Simulation summary

Formula & Space group & System & Theory & Remark & Result \\
\hline
MgY2Pd3Al4 & P-4m2, no. 115 & neutral V_Y center, 40-atom cell, from the pure elements & HSE06 & doubtful: it includes the strain energy of another functional's geometry & defect formation energy 3.9 eV \\
Ag2Cu7 & Immm, no. 71 & - & r2SCAN+SOC & - & mean density of states in a window of roughly ±0.2 eV centred on E_F 0.265 states/eV per atom \\
CsHF & C2/m, no. 12 & neutral V_H center, 24-atom cell & PBEsol & - & net μ_spin per cell 1 μ_B; maximum local spin moment 0.031 μ_B \\
TiTa6Nb2 & P-3m1, no. 164 & - & r²SCAN & - & atomic volume 18 Å³/atom \\
La3Pd2CuAl3 & P-62m, no. 189 & - & MACE-MPA-0 (machine-learned potential) & without LO-TO splitting & maximum zone-center phonon frequency (no LO-TO splitting) 221 cm⁻¹ \\
MnCo3Ni6 & P2_1/m, no. 11 & - & PBEsol & - & mean density of states in a window of roughly ±0.4 eV centred on E_F 1.157 states/eV per atom; DOS spin polarization near E_F -47.29 %; maximum local spin moment 2.996 μ_B \\
ScRu2Bi & Fm-3m, no. 225 & - & rev-vdW-DF2 & doubtful & average Fermi velocity 2.456 10⁵ m/s \\
Sr2CuGa & R3m & - & PET-MAD-S 1.6 (machine-learned potential) & - & ΔE_f -0.3 eV/atom \\
Nb7V & I4/mmm & neutral Nb vacancy (next to 12 Nb and 2 V), 32-atom cell, V-rich & r²SCAN & - & defect formation energy 3.0 eV \\
stannite Cu2CdSiTe4 & - & Se_Te center, 1 in 16 & HSE06 & doubtful: it includes the strain energy of another functional's geometry & substitutional energy -0.3 eV \\
TiFe2Al & Fm-3m & - & TM & - & computed bandgap 0.0 eV \\
KBC4N4 & I4_1/a, no. 88 & neutral C_i center, 40-atom cell, from the pure elements & SOGGA11 & doubtful: it includes the strain energy of another functional's geometry & defect formation energy 3.2 eV \\